[rev-vdW-DF2] RhCl(PF3) adsorbed on Rh(111) precovered with 6.0 Cl per nm², 1.01 nm² cell (remark: the layer rearranges into a higher form than its reference, and a lower one may exist; an adsorbed state may be short-lived): net Bader charge on the adsorbate = -0.14 e, work function change on adsorption = 0.41 eV, highest harmonic wavenumber of the adsorbate = 794 cm-1
[B2GP-PLYP-D3(BJ)//ωB97X-D3(BJ)] gaseous CrBr3⁺, triplet, cation of: chromium tribromide (remark: a ground state's spin is unsure): electronic energy of the quintet relative to the triplet = 0.04 eV
[HSE06] one N atom replacing one O atom in amorphous Ga-Zn oxide (Ga:Zn atomic ratio 1:5), averaged over sites (remark: a learned potential made the glass; not checked against measurements, and a related check on crystals missed; a single hole may be bound too weakly): transition level below conduction band (+1/0) = 1.24 eV, transition level below conduction band (0/-1) = 0.95 eV, transition level above valence band (+1/0) = 1.29 eV, transition level above valence band (0/-1) = 1.58 eV
[RPBE ΔSCF on r2SCAN+rVV10 geometries] bare Ru(0001), C atom (bonded to 3 C and Ru; one of 3 alike) of intact adsorbed (2,4-dimethylpentadienyl)(ethylcyclopentadienyl)ruthenium, coverage 0.99 per nm² (remark: not checked against measurements; partly dissociated, with a bond stretched by over 18%): core-level C 1s binding-energy shift (relative to C bonded to 3 C and Ru in gaseous Ru(EtCp)(dmpd), 1.43, 1.43, 1.50 and 2.15 Å from its heavy neighbours, after adding the adsorbate-free surface's work function) = -0.46 eV
[optB86b-vdW on r2SCAN geometries] Mo2C in Pbcn, Ru on Mo's site, rich limits set by the pure elements or spontaneous vacancies, ignoring other compounds (remark: not checked against measurements): solution energy (Mo-rich, Ru from bulk Ru) = 0.86 eV, solution energy (C-rich, Ru from bulk Ru) = 0.58 eV
[PBEsol] pseudomorphic W/Rh(110) (remark: the same calculation in r2SCAN+rVV10 missed its lab check on wetting): energy per atom to add monolayer 1 from the unstrained bulk metal (negative if it wets) = 0.32 eV, energy per atom to add monolayer 2 from the unstrained bulk metal = 0.40 eV, energy per atom to add monolayer 3 from the unstrained bulk metal = 0.40 eV, change in surface energy from the first monolayer, against the bulk metal = 0.51 J/m², binding energy per atom of the first monolayer against free atoms (positive if bound) = 8.82 eV, energy per atom to bury the first monolayer under the substrate's top layer = -0.97 eV
[LAK + Landauer transport] B at the Σ11 STGB (boundary plane (113), tilt axis [1-10]) in fcc Ir, interstitial occupancy, solute areal density of 8.16×10¹⁴ cm⁻² (remark: the same calculation in r2SCAN missed its lab check on pure metals' clean boundaries; may not be converged): specific resistance added to the clean boundary's = 0.152 fΩ m², specific resistance = 0.451 fΩ m², mean electron reflection probability = 47.5 %, Landauer conductance per area = 1.053 ×10¹⁵ S/m²
[transition-state theory on rev-vdW-DF2//r2SCAN+rVV10] otherwise uncovered (10-10) surface of Al₀.₂₅Ga₀.₇₅N, reaction Mg(C5H5)2(g) + NH2* → NH(MgC5H5)* + C5H6(g) (exchange with a surface group; the two bonds swap partners) at a surface Ga atom, adjacent N-H group, surface supercell of 1.29 nm² (remark: not checked against measurements; a higher saddle may lie on the way; crowded by its periodic images; one random arrangement of the alloy; the saddle covers only a later part of the step): log10 of the rate constant of crossing the barrier in s⁻¹ (from the start of the path, 700 °C) = 5.7, log10 of the rate constant of crossing the barrier in s⁻¹ (from the start of the path, 900 °C) = 7.0, log10 of the rate constant of crossing the barrier in s⁻¹ (from the start of the path, 1100 °C) = 7.9
[r2SCAN ΔSCF on r2SCAN+rVV10 geometries] bare monoclinic-phase ZrO₂ (-111) substrate, C atom (bonded to O and Mo; one of 5 alike) of intact adsorbed Mo(CO)6, 0.75 nm⁻² coverage (remark: not checked against measurements): core-level C 1s binding-energy shift (relative to C bonded to O and Mo in gaseous hexacarbonylmolybdenum) = -1.43 eV, initial-state part of the C 1s shift (relative to C bonded to O and Mo in gaseous hexacarbonylmolybdenum) = -0.48 eV, final-state (screening) part of the C 1s shift (relative to C bonded to O and Mo in gaseous hexacarbonylmolybdenum) = -0.95 eV
[r2SCAN ΔSCF on r2SCAN+rVV10 geometries] chlorine-passivated Si(100)-2×1 surface with a single Cl on every dimer atom, C atom (in C4H10AlO; bonded to 3 H and Al) of reacted AlMe2(OiPr) (split into C4H10AlClO (with Cl from the slab, with no bond to the surface) and CH3 (on Si)), 0.85 nm⁻² coverage (remark: not checked against measurements; other products may be lower): core-level C 1s binding-energy shift (relative to C bonded to 3 H and Al in gaseous AlMe2(OiPr)) = -0.55 eV, initial-state part of the C 1s shift (relative to C bonded to 3 H and Al in gaseous AlMe2(OiPr)) = 0.55 eV, final-state (screening) part of the C 1s shift (relative to C bonded to 3 H and Al in gaseous AlMe2(OiPr)) = -1.10 eV
[r2SCAN+rVV10] amorphous Al2O3 with 7.2 OH per nm², reaction [C2H3O2]* + AlMe2(OiPr) → Me* + [C2H3O2]AlMe(OiPr)* (AlMe2(OiPr) = isopropoxodimethylaluminium) at a full inhibitor layer of acetic acid (bound by AcOH + OH* → C2H3O2* + H2O; 5.4 per nm²), less one molecule per cell,, 1.11 nm² cell (remark: not checked against measurements; one patch of a glass that a learned potential made; the reference layer relaxed to a lower form; the slab has a lower form): reaction energy (from the separated reactants to the adsorbed products) = -0.35 eV
[r2SCAN+rVV10] acetylacetone (enol) adsorbed on bare wurtzite ZnO(10-10), molecular adsorption, coverage 0.75 nm⁻² (remark: at best metastable, as a reacted form is lower in r2SCAN+rVV10): deformation energy of the surface = 1.09 eV, deformation energy of the adsorbate = 2.45 eV, interaction energy of the deformed adsorbate and surface = -5.19 eV, nonlocal dispersion term of the adsorption energy = -0.51 eV